Calculated properties

Compound & Space group & Functional & Result \\
\hline
C7H3Br2NO & P-1 & r²SCAN+rVV10 & 2p-projected electron count per N site in the occupied bands 3.5; normalized first moment of the occupied N 2p projected density of states about the VBM -3.23 eV; 4p-projected electron count per Br site in the occupied bands 5.0; normalized first moment of the occupied Br 4p projected density of states about the VBM -2.44 eV \\
Y$_4$SnCBi & No. 63 & DFT (r2SCAN) & 4d-projected electron count per Y site in the occupied bands 1.9; 5s-projected electron count per Sn site in the occupied bands 1.4; Sn 5s-band center vs. E$_F$ (occupied states) -7.68 eV; 5p-projected electron count per Sn site in the occupied bands 3.3; Sn 5p-band center vs. E$_F$ (occupied states) -2.18 eV; 2p-projected electron count per C site in the occupied bands 3.3 \\
ScMgZr$_2$C & No. 123 & DFT (r2SCAN) & 3d-projected electron count per Sc site in the occupied bands 1.8; Sc 3d-band center vs. E$_F$ (occupied states) -1.45 eV; 4d-projected electron count per Zr site in the occupied bands 3.1; Zr 4d-band center vs. E$_F$ (occupied states) -1.61 eV; 2p-projected electron count per C site in the occupied bands 3.4; C 2p-band center vs. E$_F$ (occupied states) -2.91 eV \\
Y4Pd3 & R-3m & DFT (r2SCAN) & 4d-projected electron count per Y site in the occupied bands 2.0; Y 4d-band center vs. E$_F$ (occupied states) -2.13 eV; 4d-projected electron count per Pd site in the occupied bands 9.3; Pd 4d-band center vs. E$_F$ (occupied states) -3.60 eV \\
TaMnFe$_2$C & No. 123 & DFT (r2SCAN) & 2p-projected electron count per C site in the occupied bands 3.5; C 2p-band center vs. E$_F$ (occupied states) -5.82 eV \\
KLi$_3$Pa$_4$S$_{12}$ & No. 204 & DFT (r2SCAN) & 3p-projected electron count per K site in the occupied bands 6.0; normalized first moment of the occupied K 3p projected density of states about the VBM -12.41 eV; 6d-projected electron count per Pa site in the occupied bands 2.7; 5f-projected electron count per Pa site in the occupied bands 1.7; normalized first moment of the occupied Pa 5f projected density of states about the VBM -1.03 eV; 3p-projected electron count per S site in the occupied bands 4.5 \\
CsNiRuBr6 & P312 & r²SCAN+U+rVV10 & 4p-projected electron count per Br site in the occupied bands 5.4; normalized first moment of the occupied Br 4p projected density of states about the VBM -2.86 eV \\
LuNiGe$_2$ & No. 63 & DFT (r2SCAN) & 4s-projected electron count per Ge site in the occupied bands 1.3; Ge 4s-band center vs. E$_F$ (occupied states) -9.48 eV; 4p-projected electron count per Ge site in the occupied bands 2.9; Ge 4p-band center vs. E$_F$ (occupied states) -3.99 eV \\
LiYCl$_4$ & No. 88 & DFT (r2SCAN) & 4d-projected electron count per Y site in the occupied bands 1.5; 3p-projected electron count per Cl site in the occupied bands 5.5; normalized first moment of the occupied Cl 3p projected density of states about the VBM -1.52 eV \\
Cs$_3$RbMn$_2$Cl$_9$ & No. 164 & r²SCAN+U+rVV10 & 3p-projected electron count per Cl site in the occupied bands 5.7; Cl 3p-band center vs. E$_F$ (occupied states) -2.23 eV \\
LaHfTiIr2 & I-4m2 & DFT (r2SCAN) & 5d-projected electron count per La site in the occupied bands 2.2; La 5d-band center vs. E$_F$ (occupied states) -2.33 eV; 4f-projected electron count per La site in the occupied bands 0.2; La 4f-band center vs. E$_F$ (occupied states) -2.04 eV; 5d-projected electron count per Hf site in the occupied bands 3.0; Hf 5d-band center vs. E$_F$ (occupied states) -2.61 eV \\
CsTa3O6(SeO3)2 & P-3m1 & DFT (r2SCAN) & 5p-projected electron count per Cs site in the occupied bands 6.0; normalized first moment of the occupied Cs 5p projected density of states about the VBM -5.60 eV; 5d-projected electron count per Ta site in the occupied bands 2.3; normalized first moment of the occupied Ta 5d projected density of states about the VBM -3.76 eV; 4p-projected electron count per Se site in the occupied bands 2.1; normalized first moment of the occupied Se 4p projected density of states about the VBM -4.72 eV \\